DFT results

one Y atom on suspended single-layer 1H-MoS2 with a vacancy cluster of one Mo plus three nearest-neighbour S atoms, cut from the top face by rev-vdW-DF2 on r2SCAN+rVV10 geometries (remark: not checked against measurements; assumes that the spin changes freely; leaving the opening costs more) → barrier to pass through the sheet from where it lands (from above) 0.73 eV, barrier to pass through the sheet from where it lands (from below) 0.54 eV